DFT results

Compound  Symmetry  Functional  Remark  Result
RbSrCl3  Pm-3m  r²SCAN  -  mean atomic volume 36 Å3/atom
sample of GeO$_2$ with 10^15.3 Al and 10^17.8 Si dopant atoms per cubic centimeter that was grown at 950 °C (anion share 1, hydrogen pressure 10^0 bar) before annealing at 950 °C  -  Ours   (r2SCAN)  hydrogen from H2 or its compound with the anion, whichever gives it the lower chemical potential; an upper limit  log₁₀ of the charge carried by compensating defects in e per cm³ 12
Ga$_3$Ni$_2$Co  P-3m1  r²SCAN  -  total magnetic moment per atom 0.0 μB per atom
KCu2Se2  I4/mmm  GGA-PBE  -  total magnetic moment per atom 0.0 μB per atom
scheelite-type sodium technetate(VII)  I4$_1$/a  r²SCAN  -  mean atomic volume 14 Å3/atom
half-Heusler IrZrAs  F-43m  r2SCAN+rVV10  -  density 10.45 g/cm^3; ΔE vs. competing phases -18 meV/atom; atomization energy per atom 6.59 eV per atom
ThBiI$_7$  C2/m  r2SCAN+rVV10  -  E$_f$ -1.0 eV per atom
Sn$_2$Cs  P-3m1  GGA-PBE  -  density 4.73 g/cm^3; atomization energy per atom 2.55 eV per atom; total DOS at the Fermi energy 0.51 per eV per atom